Compound & Case & Method & Remark & E$_{seg}$^FS, interstitial solute from bulk MoSi$_{2}$ to the TaN fracture surface (negative = bound) [eV] \\
\hline
interstitial H at the coincidence interface of tetragonal MoSi2(110) with N-terminated WC-type TaN(0001) & one solute atom per 0.71 nm², matched at 4:9 surface cells, rotated by 0.1°, TaN strained by 2.8% and 2.5% & DFT-r2SCAN & not checked against measurements; an idealized interface, with no sites tried inside the TaN; the host has moments that may be an artifact; the fracture surfaces are metastable & -2.50 \\